Computed values

crystal & symmetry & system & theory & remark & result \\
\hline
H-passivated 2×1 Si(100) surface with each dimer atom capped by a single H & - & recoil ejection of SiH from the surface, kick 50° from the outward normal at a random open azimuth to the group SiH as a whole, which has 3 Si-Si bonds to the surface and whose Si lies 1.39 Å below the highest atom, 1.18 nm² cell at 0 K, one trajectory after a recoil of 10.14 eV, the departing fragment being the kicked atoms with any ligands that hung on them, less any that have broken away & r2SCAN molecular dynamics & - & greatest force pulling the departing fragment back 2.76 eV/Å; rise of the departing fragment at the greatest force 0.95 Å \\
cubic BAs & F-43m & Be on B's site next to interstitial H, charge 0, atom: As with 1 H at 1.63 Å, 3 B at 2.06 to 2.07 Å and 1 Be at 2.44 Å, 1.6 Å from the defect & PBEsol ΔSCF on r2SCAN geometries & such values missed their lab check; one k-point can split like atoms by about 0.3 eV & core-level As 3d binding-energy shift (relative to the perfect crystal) 0.38 eV \\